wurtzite GaN in P63mc, As on N's site, charge 0, atom: N with 4 Ga at 1.96 Å, 5.2 Å from the defect
functional: r²SCAN ΔSCF
remark: such values missed their lab check
N 1s core-level binding energy shift from the defect-free crystal: 0.03 eV
initial-state term of ΔEB(N 1s) (defective minus perfect crystal): 0.06 eV
ΔEB(N 1s) due to final-state effects (vs. the pristine host): -0.03 eV

β-Si3N4(0001) (6.0 NH2/nm², 6.0 NH/nm²), N atom (in C6H18N3Sn; bonded to 2 C and Sn; accepting an H bond from N; one of 3 alike) of the adsorbed product of the step N-H* + Sn(NMe2)4 → N-Sn(NMe2)3* + HNMe2, adsorbed at a surface density of 0.67 × 10¹⁴ per cm²
functional: PBEsol ΔSCF on r²SCAN+rVV10 geometries
remark: not checked against measurements; the product may have lower forms
ΔBE(N 1s) relative to N bound to 2 C and Sn in TDMASn vapor: -1.01 eV

bixbyite indium oxide, nitrogen-fluorine pair (NO–FO), charge 0, atom: N with 4 In at 2.12 to 2.17 Å, part of the defect
functional: PBEsol ΔSCF on r²SCAN geometries
remark: such values missed their lab check
N 1s core-level binding energy shift relative to substitutional N on the O site in charge state -1: 0.63 eV

low-cristobalite SiO2 (101) facet terminated by single silanols at 4.9/nm², N atom (in C6H19HfN4; bonded to 2 H and N, and to Si of the surface) of the adsorbed product of the step O-Hf(NEtMe)3* + N2H4 → O-Hf(NEtMe)2(NHNH2)* + HNEtMe (earlier: Hf(NEtMe)4 binds at O-H and loses NEtMe as HNEtMe), adsorbed at a surface density of 0.61 × 10¹⁴ per cm²
functional: PBEsol ΔSCF on r²SCAN+rVV10 geometries
remark: not checked against measurements; the product may have lower forms
BE(N 1s) − BE(N 1s, N bonded to 2 H and N in N2H4 gas): 0.55 eV

(-111)-oriented monoclinic HfO2 after surface hydroxylation (2.3 × 10¹⁴ terminal and 2.3 × 10¹⁴ bridging OH groups/cm²), N atom (bonded to N and O) of intact adsorbed N2O, adsorbed at a surface density of 0.76 × 10¹⁴ per cm²
functional: HSE06 ΔSCF on r²SCAN+rVV10 geometries
remark: not checked against measurements; less sure, as electrons probably drifted into a level that the hole pulls down
core-level N 1s binding-energy shift (relative to N bonded to N and O in gaseous N2O): -1.44 eV

wurtzite aluminum nitride in #186, aluminum-on-nitrogen antisite defect (AlN), charge +2, atom: N with 5 Al at 1.92 to 2.08 Å, 2.1 Å from the defect
functional: PBEsol ΔSCF on r²SCAN geometries
remark: such values missed their lab check
N 1s core-level binding energy shift from the defect-free crystal: 1.78 eV

4H-silicon carbide, nitrogen-chlorine pair (NC–ClC), 4H polytype, charge +2, on the C site with 4 Si at 1.88 to 1.90 Å, atom: N with 3 Si at 1.75 to 1.78 Å, part of the defect
functional: r²SCAN ΔSCF
remark: such values missed their lab check
N 1s core-level binding energy shift relative to substitutional N on the C site in charge state +1: -1.43 eV
initial-state N 1s binding-energy shift with respect to the N_C defect with charge +1: -1.42 eV
final-state screening term in ΔEB(N 1s) relative to N_C(q = +1): -0.01 eV

OH-terminated amorphous Al2O3 (7.2 OH nm⁻²), N atom (bonded to 2 C, and to Al of the surface) of intact adsorbed imidazole, adsorbed at a surface density of 0.90 × 10¹⁴ per cm²
functional: PBEsol ΔSCF on r²SCAN+rVV10 geometries
remark: not checked against measurements; one small patch, and a learned potential made the glass; the surface is metastable, as it has a lower form
core-level N 1s binding-energy shift (relative to N bonded to 2 C in gaseous imidazole): 1.07 eV